First-principles data

Crystal & Symmetry & Case & Functional & Remark & Result \\
\hline
splitting of SiH$_{2}$OC(CH$_{3}$)(CHC(CH$_{3}$)(O))* on Rh(211) into co-product adsorbates acetylacetonate (acac*) and SiH$_{2}$* & - & acac: acetylacetonate & harmonic transition-state theory on RPBE//rev-vdW-DF2 & the barrier may be too low, as DFT didn't follow the whole path & log10(k$_{1}$/s⁻¹), forward step, T = 200 °C 7.7; log10(k$_{1}$/s⁻¹), forward step, T = 300 °C 8.9; log10(k$_{1}$/s⁻¹), forward step, T = 400 °C 9.7; log10 of the reverse rate constant in s⁻¹ at 300 °C, per site at unit coverages 6.4 \\
m-HfO$_{2}$ & - & H at an interstitial site (H$_{i}$), charge 0, spin 1/2, about C1 symmetry, nucleus: O with 4 Hf at 2.14 to 2.26 Å, 2.47 Å from the atom with the most spin & HSE06 hybrid DFT & this charge is never the stable one; the sign means little, as η is near 1 & electric quadrupole interaction constant eQV_zz/h of O-17 0.67 MHz; EFG asymmetry parameter η 0.93 \\
In-Ga-Zn oxide (amorphous, 1:1:4 metal atomic ratio) & - & O atom (bonded to 2 In and 1 Zn; 1.81 Å from the defect) at interstitial H (charge +1; as a hydroxyl; nearest metals In at 2.5 Å, Zn at 2.5 Å, Zn at 2.5 Å, Zn at 2.7 Å and In at 2.8 Å) & r2SCAN meta-GGA & such values missed their lab check; a learned potential made the glass; includes a lasting rearrangement of the glass & ¹⁷O C_Q 3.40 MHz; EFG asymmetry parameter η 0.52 \\
reduced-density amorphous SiO$_{2}$ & - & one Cl2 molecule, most stable location in one simulation box, center-to-nearest-atom distance in undisturbed glass: 3.52 Å, shortest contact: Cl···O 2.91 Å & PBE0-D3(BJ) on r2SCAN+rVV10 geometries & not checked against measurements; the glass is a bond-switching model & ΔE$_{sol}$ (free gas → dissolved state, negative if exothermic) -0.50 eV \\
isolated neutral S–Tl atom pair & - & lowest-energy state found, separate α and β spatial orbitals & scalar-relativistic PBE0 & unlike r2SCAN's & number of spin-up minus spin-down electrons with the atoms 0.3 Å apart 1 \\
conversion of [Si(C$_{3}$H$_{2}$O$_{4}$)(C$_{3}$H$_{3}$O$_{4}$)(OH)(H$_{2}$O)$_{2}$] to [Si(C$_{3}$H$_{2}$O$_{4}$)$_{2}$(OH)(H$_{2}$O)]⁻ in water by H⁺ dissociation coupled with H$_{2}$O elimination & - & ligand, in any protonation state: malonate & PBE0-D3(BJ)/SMD//B3LYP-D4 with no outer waters and a literature proton hydration energy & the same calculation in ωB97M-V/SMD missed its lab check; the method's mean absolute error on like measurements is 4.1 log units & pKa (25 °C) -5.5 \\
amorphous InGaZnO4 & - & In atom (bonded to 6 O; 3.88 Å from the defect) at an O vacancy holding one H (charge +1; as H on metal; the missing O was bonded to 1 In, 1 Ga and 1 Zn; nearest metals Zn at 2.0 Å, Ga at 2.0 Å, In at 2.5 Å, Ga at 2.7 Å and Ga at 3.1 Å) & r2SCAN meta-GGA & such values missed their lab check, which had only other elements; a learned potential made the glass & quadrupole coupling constant C_Q of ¹¹⁵In -98 MHz; EFG asymmetry parameter η 0.59 \\
an isolated pair of neutral Mg and Rb atoms & - & lowest electronic state found, head-on collision, by centre-of-mass energy & scalar-relativistic CCSD(T) & not checked against measurements & turning-point distance for a collision energy of 1000 eV 0.4885 Å; turning-point distance for a collision energy of 3000 eV 0.3181 Å \\
cubic TaC & Fm$\bar{3}$m & Si diffusion by exchange with a vacancy, Ta-substitutional, in a pair with V_Ta, rich limits at Δμ$_{i}$ = 0 or zero vacancy formation energy, whichever is reached first, without other compounds & optB86b-vdW on r2SCAN geometries & the same calculation in r2SCAN missed its lab check; a saddle isn't fully relaxed; diffusion in real samples may be far faster & Ta-rich activation energy for diffusion via equilibrium vacancies 7.45 eV; C-rich activation energy for diffusion via equilibrium vacancies 6.85 eV \\
cyclo[CH(SiI)CHCHCHCH]* on Ni/Si-terminated NiSi(111) & - & - & rev-vdW-DF2 & - & Bader charge on the adsorbate (net) -1.74 e; adsorption-induced work function shift Δφ for a surface area of 1.16 nm² per adsorbate -0.30 eV; highest harmonic wavenumber of the adsorbate 3007 cm⁻¹ \\
Si(110), with one H on each top Si atom versus amorphous SiO2 with 4.1 OH per nm² & - & initial uptake of GeH4 with no inhibitor, precursor partial pressure 10 Pa & transition-state theory on r2SCAN+rVV10 (no better than guessing on published processes) & this method missed its lab check on sticking probabilities; first steps on ideal surfaces, not a film's selectivity; one patch of a glass that a learned potential made; the reference surface relaxed to a lower form; the slab has a lower form; this approach missed its lab check on selectivity; uptake on H-terminated Si(110) may be too high & log10 of the uptake rate on H-terminated Si(110) over that on SiO2 (400 °C) -5.1; log10 of the uptake rate on H-terminated Si(110) over that on SiO2 (500 °C) -4.3; log10 of the uptake rate on H-terminated Si(110) over that on SiO2 (600 °C) -3.7 \\
bare Mo(110) surface & - & reaction [C4H9O3P]H* + MoCl5 → [C4H9O3P]MoCl4* + HCl at a full inhibitor layer of butylphosphonic acid (bound by BuPO3H2 → PC4H10O3* + ½ H2; 5.9 per nm²), less one molecule per cell,, surface cell area 1.54 nm², p = 10 Pa & transition-state theory on optB88-vdW//r2SCAN+rVV10 & not checked against measurements; each molecule is taken to wait as the bound ion; from a constrained structure, not a true saddle; the adsorbed precursor is ionized, so this holds only at about one per cell; the reference layer relaxed to a lower form; with estimated vibrations & lg(r$_{net}$ / s⁻¹) per site, competing pathways excluded, T = 250 °C -14.8; lg(r$_{net}$ / s⁻¹) per site, competing pathways excluded, T = 400 °C -8.9; lg(r$_{net}$ / s⁻¹) per site, competing pathways excluded, T = 550 °C -5.8 \\